Calculated properties

Crystal, Space group, System, Functional, Result, lab value
tetragonal NbSn, "I4/mmm, No. 139", -0.8% uniaxial strain along [001], r²SCAN, "average DOS within approximately ±0.2 eV of the Fermi level 0.646 states/eV per atom; average Fermi velocity 3.544 10⁵ m/s; strain energy per atom 0.878 meV/atom; σ (uniaxial, tension positive) -1.447 GPa", -
L10 NiFe, "P4/mmm, No. 123", +2.25% uniaxial strain along [110], GGA-PBEsol, "average DOS within approximately ±0.2 eV of the Fermi level 0.649 states/eV per atom; average Fermi velocity 4.558 10⁵ m/s; spin polarization near EF -31.59 %; largest on-site spin moment 2.559 μB; strain energy per atom 2.454 meV/atom; σ (uniaxial, tension positive) 3.378 GPa", "unstrained Fe0.5Ni0.5 (alloy, Fm-3m): ordered moment 2.54 μB (single crystal, for Fe, 300 K, disordered, neutron scattering)"
orthorhombic LiMgIr4Sn4, "Pmm2, No. 25", +0.75% biaxial strain in the (001) plane, mTASK, average DOS within approximately ±0.2 eV of the Fermi level 0.366 states/eV per atom, -
orthorhombic VMo4Sn, "Cmmm, No. 65", at 3 GPa, GGA-PBEsol, average DOS within approximately ±0.2 eV of the Fermi level 0.994 states/eV per atom, -
orthorhombic NiRuCu3, "Imm2, No. 44", +1.12% shear strain between [010] and [100], r²SCAN, average DOS within approximately ±0.2 eV of the Fermi level 0.878 states/eV per atom; strain energy per atom 0.569 meV/atom; shearing stress 1.387 GPa, -
1T-titanium diselenide, -, +0.75% uniaxial strain along [1-100], MS2, average DOS within approximately ±0.2 eV of the Fermi level 0.213 states/eV per atom; average Fermi velocity 3.154 10⁵ m/s, -
Ca2Rh3Zn, R-3m, +2% uniaxial strain along [0001], GGA-PBEsol, "average DOS within approximately ±0.2 eV of the Fermi level 0.964 states/eV per atom; strain energy per atom 3.462 meV/atom; σ (uniaxial, tension positive) 3.135 GPa", -
orthorhombic Ca2Pt2Al, "Immm, No. 71", "+1.5% uniaxial strain along [001], other dimensions held", BLYP, "average DOS within approximately ±0.2 eV of the Fermi level 0.435 states/eV per atom; strain energy per atom 1.670 meV/atom; σ (uniaxial, tension positive) 1.422 GPa", -